formula, space group, system, functional, remark, surface energy [J/m2]
tetragonal PtCaGeSi2, I4mm, "(100)-oriented surface, 12.8 Å film", r²SCAN+SOC, -, 0.92
trigonal Pd2Pt7, P-31m, "(0001)-oriented surface, 6.8 Å film", WC, doubtful: it includes the strain energy of another functional's geometry, 1.80
monoclinic ZnCdMg2S4, Cm, "(010)-oriented surface, 4.0 Å film", r2SCAN, -, 0.47
Sc6PtSe2, P-62m, "(10-10) surface, 12.9 Å film", HSE12s, doubtful: it includes the strain energy of another functional's geometry, 0.66
tetragonal Ba4SbTe2Br, I4/mmm, "(100)-oriented surface, 10.3 Å film", SCAN, doubtful: it includes the strain energy of another functional's geometry, 0.31
orthorhombic Cu5Co2, Immm, "(100)-oriented surface, 4.9 Å film", MEAM (force field), -, 1.50
rhombohedral manganese(II) nitride (Mn3N2), R-3c, "(0001)-oriented surface, 9.1 Å film", PBEsol+SOC, doubtful: it includes the strain energy of another functional's geometry, 1.07
rhombohedral Ga4CuIr2Sr, R-3m, "(11-20)-oriented surface, 4.2 Å film", r2SCAN, -, 1.07